formula  symmetry  system  method  remark  ¹⁷⁷Hf A-tensor eigenvalue of smallest magnitude [MHz]  ¹⁷⁷Hf A-tensor eigenvalue of intermediate magnitude [MHz]  ¹⁷⁷Hf principal hyperfine coupling constant (largest in magnitude) [MHz]
monoclinic hafnium oxide  -  tantalum dopant on a hafnium site paired with a magnesium dopant on a hafnium site, charge 0, spin 1/2, about C1 symmetry, nucleus: Hf with 7 O at 2.04 to 2.23 Å, 2.23 Å from the atom with the most spin  HSE06 hybrid DFT  this charge is never the stable one; the isotropic part lacks core polarization  -14.3  -15.0  -16.8
HfZrO4  Pc  Ga on Hf's site next to Sc on Hf's site, polar orthorhombic phase, Hf and Zr in alternate (001) planes, charge -1, spin 1/2, about C1 symmetry, nucleus: Hf with 7 O at 2.03 to 2.31 Å, 4.7 Å from the atom with the most spin  HSE06 hybrid DFT  this charge is never the stable one; the isotropic part lacks core polarization  2.90  2.92  5.41
tetragonal HfSiO$_4$ (hafnium silicate)  I4$_1$/amd, no. 141  phosphorus dopant on a silicon site paired with a boron dopant on a silicon site, charge +1, spin 1/2, about Cs symmetry, nucleus: Hf with 8 O at 2.09 to 2.36 Å, 2.36 Å from the atom with the most spin  HSE06 hybrid DFT  the isotropic part lacks core polarization  -9.93  -10.2  -11.6